First-principles data

| compound | space group | case | theory | result |
|---|---|---|---|---|
| Zr6NO | P-31c | neutral vacant N site (Va_{N}), supercell of 32 atoms | r2SCAN | mean outward displacement of first-shell atoms from the defect site 0.039 angstrom; maximum change in position of a host atom 0.066 angstrom |
| V3Co2Ga2 | R-3m | Mo dopant on a vanadium site (Mo_{V}) (next to 4 Co, 6 Ga and 4 V), 1 out of 12 | PBEsol | substitutional energy 0.47 eV |